Simulation summary

FeAsSe (100) (P2₁/c), film thickness 10.7 Å by EV93 -> IP 4.45 eV
KNaC₂ (010) (Pnma), film thickness 8.2 Å by DFT-HSE06 -> IP 5.46 eV
BiGaO₃ (001) (Pcca), film thickness 19.8 Å by HISS -> IP 5.87 eV
Zn2Sn2GeO8 (C2/m), (100) surface, 15.6 Å film by HSE06@PBE -> IP 8.64 eV
Pt₄S₃Se₅ (Cm), two-dimensional structure, 2 ML by mTASK (remark: doubtful) -> IP 4.86 eV
Hf₂ZrTiSe₈ (P2), two-dimensional structure, 1-layer by DFT (LDA) -> IP 5.76 eV
TlCdAsBr6 (P312), (11-20) surface, 6.9 Å film by DFT (LDA) -> IP 6.97 eV
pyrite-type MgTe₂ (110), film thickness 12.4 Å by DFT-r2SCAN -> IP 5.04 eV
NiTaO₄ (110) (I4₁md), film thickness 4.6 Å by SOGGA -> IP 7.03 eV
TlInTiF₆ (010) (Cm), film thickness 9.1 Å by HISS -> IP 7.34 eV
MgZnTe₂ (010) (Pna2₁), film thickness 4.4 Å by r2SCAN+D3(BJ)-ATM -> IP 6.11 eV
Zn₂AlNO₂ (100) (Cmc2₁), film thickness 9.5 Å by r2SCAN+D3(BJ)-ATM -> IP 5.78 eV
Ga2Al2NP3 (P3m1), (11-20) surface, 3.7 Å film by DFT-r2SCAN -> IP 6.08 eV
NaCN₄H₃O (Pmma), two-dimensional structure, 2 ML by PBEsol+D3(BJ) -> IP 6.58 eV
BeZn₃S₄ (100) (I4̄2m), film thickness 5.2 Å by DFT-HSE06 -> IP 6.82 eV
Rb₂CdFCl₃ (100) (Immm), film thickness 11.1 Å by DFT (LDA) -> IP 6.14 eV
K₂NaI₃ (100) (Immm), film thickness 9.5 Å by DFT-r2SCAN -> IP 5.68 eV
La₂SnI₂ (P3̄m1), two-dimensional structure, 1-layer by rVV10 -> IP 4.56 eV
InGa3P3As (R3m), (11-20) surface, 5.9 Å film by r2SCAN+D4 -> IP 5.48 eV
ZrP₂O₇ (001) (Pnnm), film thickness 8.2 Å by DFT-HSE06 -> IP 8.41 eV
SrAgCrTe₃ (010) (P2₁/m), film thickness 8.4 Å by DFT-r2SCAN -> IP 4.67 eV
ScPS₄, neutral S vacancy (VS) (site 4 of 4) in a sheet, cell size N_atoms = 36 by DFT (LDA) (remark: doubtful) -> IP 6.32 eV
Hf₄Se₅Te₃ (Pm), two-dimensional structure, 2 ML by HSE06+D3(BJ) (remark: doubtful: this k-mesh is coarse for a metal) -> IP 5.34 eV
AuNbS₃ (P2₁/m), two-dimensional structure, 1-layer by r2SCAN+D3(BJ) -> IP 5.75 eV
WMoSTe₃ (P2₁/m), two-dimensional structure, 1-layer by r2SCAN+rVV10 (remark: doubtful) -> IP 5.35 eV
CsVO₃ (010) (Pbcm), film thickness 6.1 Å by TASK -> IP 6.14 eV
CdZn₂Se₃ (101̄0) (P31m), film thickness 6.1 Å by HSE12s+SOC -> IP 6.31 eV
CdInSbSe (112̄0) (R3m), film thickness 11.2 Å by DFT-PBEsol -> IP 4.97 eV
Sb6SeTe8, sheet by DFT-HSE06 -> IP 5.30 eV
ZnSb₂ (001) (P4₃2₁2), film thickness 10.5 Å by r2SCAN+D3(BJ) -> IP 4.63 eV
SiBiTe₃, two-dimensional structure by DFT (LDA) -> IP 5.56 eV
Ca2Ta2O7 (C2/m), (110) surface, 5.4 Å film by DFT-r2SCAN -> IP 7.10 eV